orthorhombic In$_{3}$Pd$_{13}$ (#38), gallium at the indium position (GaIn) (next to 1 In and 11 Pd), 1 out of 6
functional: r2SCAN
electronic DOS in a window of about ±0.4 eV centered on the Fermi energy: 0.755 states/eV per atom

rhombohedral ZnAg$_{2}$Sr (#160), neutral silver interstitial (Ag$_{i}$), cell size N$_{atoms}$ = 32
functional: HSE06
electronic DOS in a window of about ±0.4 eV centered on the Fermi energy: 0.370 states/eV per atom

orthorhombic SiSe$_{2}$ (#72), tin at the silicon position (SnSi), x_Sn = 25%
functional: HSE06+D3
a-axis lattice constant: 5.940 Å
lattice parameter b: 10.46 Å
lattice parameter c: 6.061 Å
avg. dopant–NN distance (4 neighbors): 2.508 Å
relative variation of the volume per atom: 4.808 %

CaNiN (P42/mmc)
functional: HSE06
electronic DOS in a window of about ±0.4 eV centered on the Fermi energy: 0.365 states/eV per atom

orthorhombic Au$_{2}$Cu$_{3}$Pd$_{3}$ (#65)
functional: PBEsol
atomic volume: 14.0 Å^3/atom

rhombohedral Zn$_{6}$Ti (#166)
functional: r²SCAN+rVV10
atomic volume: 14.9 Å^3/atom

Co3Ni3Cu (P63/m), neutral Ni-on-Cu antisite, 28-atom cell
functional: HSE06
electronic DOS in a window of about ±0.4 eV centered on the Fermi energy: 0.299 states/eV per atom
spin polarization P close to the Fermi level: -30.19 %
net spin magnetisation per cell: 33.98 Bohr magnetons
max. atomic spin moment m$_{s}$: 2.156 Bohr magnetons

monoclinic K$_{3}$Sb$_{2}$ (#15), (1 1 0)-oriented surface, 6.4 Å thin film
functional: r²SCAN+rVV10
IP: 1.63 eV

Zr2NiP2 (P63/mmc), (10-10) surface, 9.7 Å film
functional: r²SCAN+SOC
work function: 3.72 eV

Mg3Nb6O11 (P-3m1), Rh substituting for Mg (4-fold site), 1 in 6
functional: HSE06
calculated largest eigenvalue gap in the neighborhood of the Fermi level: 1.088 eV
calculated HOMO-LUMO gap: 1.088 eV
net spin magnetisation per cell: 3 Bohr magnetons
max. atomic spin moment m$_{s}$: 1.981 Bohr magnetons

monoclinic Cu$_{4}$Au$_{3}$Rh (#12), (1 0 0)-oriented surface, 10.0 Å thin film
functional: r2SCAN
mean nearest-neighbor separation: 2.594 Å
extent of the slab's atomic coordinates along the surface normal: 8.123 Å
minimum nearest-neighbour distance: 2.552 Å

orthorhombic Ag$_{2}$SeO$_{4}$ (#70)
functional: HSE06
calculated band gap: 2.39 eV

hexagonal Ga$_{5}$RhZr$_{3}$ (#189), (10-10)-oriented surface, 5.7 Å thin film
functional: PBEsol
work function: 3.81 eV

hexagonal BiSnTi$_{4}$N$_{2}$ (#187), antimony at the bismuth position (SbBi), 1 out of 4
functional: r2SCAN
energy of substitution: -0.71 eV

RuCo2Ni (P4/mmm)
functional: HSE06
max. atomic spin moment m$_{s}$: 2.155 Bohr magnetons

monoclinic RuTa$_{3}$Se$_{8}$ (#8), neutral ruthenium-on-selenium antisite defect (RuSe) (site 1 of 4), cell size N$_{atoms}$ = 24
functional: optB88-vdW
electronic DOS in a window of about ±0.4 eV centered on the Fermi energy: 0.570 states/eV per atom